Calculated properties

We ran HISS on an N dangling bond (backed by two Si) with added H near the interface of SiO2 on Si3N4 (6.0 angstroms inside the Si₃N₄ (amorphous) from interface 2) (remark: one site in one model; a lower structure may be missing; not checked against measurements) and found that its energy required to remove the H atom to a free neutral atom at fixed defect charge 0 is 5.02 eV, its binding energy E_b referenced to an isolated H atom, positive for a bound state, for the Fermi level at the valence band maximum of amorphous Si₃N₄ is 4.51 eV, its energy gain on capture of a free H atom (positive if bound), Fermi level at the centre of the a-Si₃N₄ gap is 4.28 eV and its E_bind of H (isolated-atom reference, positive = stable against loss of the atom), E_F at the amorphous Si₃N₄ CBM is 1.65 eV.

We ran ωB97M-V//r²SCAN+rVV10 on the reaction O-H* + HfCpCl3 → O-Hf(C5H5)Cl2* + HCl (HfCpCl3 = trichloro(cyclopentadienyl)hafnium) on amorphous Ta₂O₅ with 4.7 OH per 100 Å² of surface (1.27 nm² periodic slab model) (remark: r2SCAN+rVV10 missed its lab check on barriers; includes a surface proton's move; one patch of a glass that a learned potential made; other bonds change too; the slab has a lower form) and found that its activation energy E_a referenced to the adsorbed state is 1.06 eV.

We ran r²SCAN-D4//ωB97X-D3(BJ) on the electron-impact fragmentation of MoFCl₂ gas into the cation MoCl₂⁺ and the atomic anion F⁻ (remark: not checked against measurements) and found that its minimum energy thermochemically required for the reaction at 0 K is 10.53 eV.

We ran HSE06 hybrid DFT on N occupying the oxygen site in a-InGaZnO₄ cooled from the melt at 3 K/ps (oxygen site, original nearest neighbors: Ga 1.84 Å, In 2.06 Å, In 2.12 Å) (remark: a learned potential made the glass; not checked against measurements, and a related check on crystals missed; a single hole may be bound too weakly; one site in one model) and found that its charge-state transition level (+/0) under the CBM is 1.13 eV, its charge-state transition level (0/-) under the CBM is 0.88 eV, its charge-state transition level (+/0) referenced to the VBM is 1.52 eV and its charge-state transition level (0/-) referenced to the VBM is 1.78 eV.

When the metathesis reaction TiBr₄ + SiH(CH₃)₃ → TiHBr₃ + SiBr(CH₃)₃ in the gas phase is calculated with transition-state theory with Eckart tunneling on PBE0-D3(BJ)//ωB97X-D3(BJ) (remark: not checked against measurements), the log10 of the high-pressure-limit rate constant (cm³ molecule⁻¹ s⁻¹) at 100 °C is -26.3, the log10 of the high-pressure-limit rate constant (cm³ molecule⁻¹ s⁻¹) at 200 °C is -23.8, the log10 of the high-pressure-limit rate constant (cm³ molecule⁻¹ s⁻¹) at 300 °C is -22.2 and the log10 of the high-pressure-limit rate constant (cm³ molecule⁻¹ s⁻¹) at 400 °C is -21.0.

When the reaction CHO2* + H2 → HCOOH + H* at a full inhibitor layer of HCOOH (bound by HCOOH + OH* → CHO2* + H2O; 1.4 per nm²) on methylated a-SiO₂ slab modeling SiOCH, bearing 2.8 Si-CH₃ groups and 1.4 OH groups per nm² (1.45 nm² periodic slab, gas held at 10 Pa) is calculated with transition-state theory on rev-vdW-DF2//r²SCAN+rVV10 (remark: r2SCAN+rVV10 missed its lab check on layers' densities and losses; one patch of a glass that a learned potential made; the loss may only thin the layer; the slab may have a lower form), the log10(net TOF / s⁻¹) at 150 °C, without competing reactions is -18.9, the log10(net TOF / s⁻¹) at 250 °C, without competing reactions is -14.9, the log10(net TOF / s⁻¹) at 350 °C, without competing reactions is -12.2 and the log10(net TOF / s⁻¹) at 450 °C, without competing reactions is -10.2.

When the (Ge_Zr–v_O) defect complex in monoclinic ZrO₂ [P2₁/c] (ground-state structure at each charge state q) is calculated with r2SCAN meta-GGA (remark: not checked against measurements), the charge-state -1 relaxation volume, Fermi level pinned to the valence band edge is 4.9 Å³ and the relaxation volume in charge state -1 with the Fermi level at the conduction band minimum is 4.8 Å³.

We ran PBEsol + non-self-consistent spin-orbit coupling on rescaled r²SCAN geometries on a free-standing (100) slab, 0.76 nm thick, of Rh [Fm-3m] (4 monolayers) (remark: functionals differ widely on its moments) and found that its DOS at E_F is 2.18 states/(eV atom).

When the reaction in water in which peracetic acid oxidizes the Si–Si bond of SiH(SiH₃)₂–SiH₃ (a molecular model of silicon) (microsolvated by 3 additional waters, 1 mol/L etchant, concerted oxidation) is calculated with ωB97M-V/SMD//B3LYP-D4 (remark: this method missed its lab check; the change with temperature is unreliable), the activation free energy at 80 °C (largest rise from the reactants or any earlier minimum) is 118.3 kJ/mol and the log10(k_Eyring/s⁻¹) per bond at 80 °C with 1 mol/L etchant is -4.6.

When wurtzite Al0.67Sc0.33N with Mg on 8.33% of the cation sites and Hf on 8.33% of the cation sites (stress-free, one quasi-random Al24Sc16Hf4Mg4N48 cell) is calculated with r²SCAN+rVV10, the volume per cation site is 23.96 Å³, the axial ratio c/a is 1.466 and the mean u parameter is 0.4092.

When an antiparallel bilayer of MgCl2 on H-MoTe2 midway between AbA BaC and AbA CbA stacking (sites lettered from the bottom, anions in capitals, strained to a common lattice) is calculated with HSE06-D3(BJ) on r²SCAN+rVV10 geometries (remark: not checked against measurements), the electrostatic potential step Δφ across the slab (vacuum above minus below) is 129.4 mV.

We ran r²SCAN-D4//ωB97X-D3(BJ) on the gas-phase dissociative electron attachment e⁻ + TiCl2(NEtMe) → TiCl2 + NEtMe⁻ (remark: not checked against measurements) and found that its minimum energy thermochemically required for the reaction at 0 K is 2.96 eV.